Calculated properties

ZnBeTe2 (space group Pmn2_1) / r²SCAN+rVV10 and r²SCAN / largest shear thickness coupling k2 0.2 % / largest clamped film e31f 0.09 C/m² / largest harvesting figure 0.1 GPa
pyrochlore terbium tin oxide / r2SCAN / static permittivity 18
Pt2GeO6 (space group C2/m), holes / r²SCAN + SOC / Seebeck coefficient at 300 K (doping 1e+18 per cm³) 696 μV/K / Seebeck coefficient at 300 K (doping 1e+19 per cm³) 497 μV/K / Seebeck coefficient at 300 K (doping 1e+20 per cm³) 301 μV/K / Seebeck coefficient at 300 K (doping 1e+21 per cm³) 124 μV/K
tantalum triselenide (space group P2_1/m), holes / HSE06 + SOC / Seebeck coefficient at 900 K (doping 1e+18 per cm³) 2 μV/K / Seebeck coefficient at 900 K (doping 1e+19 per cm³) 5 μV/K / Seebeck coefficient at 900 K (doping 1e+20 per cm³) 27 μV/K / Seebeck coefficient at 900 K (doping 1e+21 per cm³) 72 μV/K
orthorhombic ruthenium diboride / r²SCAN + SOC (remark: The undoped crystal's own electrons and holes change the coefficient by 10 μV/K or more up to 10²¹ per cm³ at 300 K, up to 10²¹ at 600 K and up to 10²¹ at 900 K, and the second set's often at heavier doping and lower temperature too. Those values, of which some even have their sign reversed, hang on the overlap, and on giving electrons and holes the same relaxation time. r2SCAN can close a real gap. HSE06 gives these bands no gap) / undoped Seebeck coefficient (a, 300 K) 3 μV/K / undoped Seebeck coefficient (a, 600 K) 6 μV/K / undoped Seebeck coefficient (a, 900 K) 8 μV/K / undoped Seebeck coefficient (b, 300 K) 3 μV/K / undoped Seebeck coefficient (b, 600 K) 4 μV/K / undoped Seebeck coefficient (b, 900 K) 5 μV/K
SnI2 (space group C2/m), electrons / HSE06 + SOC / Seebeck coefficient at 600 K (doping 1e+18 per cm³) -527 μV/K / Seebeck coefficient at 600 K (doping 1e+19 per cm³) -334 μV/K / Seebeck coefficient at 600 K (doping 1e+20 per cm³) -179 μV/K / Seebeck coefficient at 600 K (doping 1e+21 per cm³) -55 μV/K
Ba2Ge5Si3O18 (space group P-6), electrons / HSE06 + SOC / Seebeck coefficient at 600 K (doping 1e+18 per cm³) -489 μV/K / Seebeck coefficient at 600 K (doping 1e+19 per cm³) -294 μV/K / Seebeck coefficient at 600 K (doping 1e+20 per cm³) -121 μV/K
InAsSe3 (space group Cmc2_1) / r²SCAN+rVV10 (remark: without LO-TO splitting) / top optical phonon 250 cm-1